crystal	symmetry	system	method	result
orthorhombic KScZr2O6	Amm2, #38	under an applied pressure of 8 GPa	GGA-PBEsol	lattice parameter a 8.107 angstrom; unit-cell edge length b 5.602 angstrom; c-axis lattice parameter 5.811 angstrom; ρ 4.562 g cm⁻³; mean distance to the closest neighbouring atom 2.066 angstrom; smallest first-neighbour distance of potassium 2.803 angstrom
trigonal ordered W0.5Mo0.5Se0.25Te1.75	P3m1, #156	-	rev-vdW-DF2	lattice parameter a 3.504 angstrom; c-axis lattice parameter 27.93 angstrom; ρ 8.564 g cm⁻³; mean distance to the closest neighbouring atom 2.704 angstrom